With HSE06 (relaxed in HSE06), we obtain for substitutional F on the O site in amorphous In-Ga-O (In:Ga = 2:1) (O site with d(O–Ga) = 1.83 Å and d(O–In) = 2.03, 2.11 Å in the defect-free cell, ε$_{F}$ at CBM, μ = ½E(F$_{2}$) and ½E(O$_{2}$)) (remark: a learned potential made the glass; not checked against measurements; one site in one model; the ion has left its site, so it's more like an interstitial near a neutral vacancy) a formation energy in charge state -1 of 0.95 eV.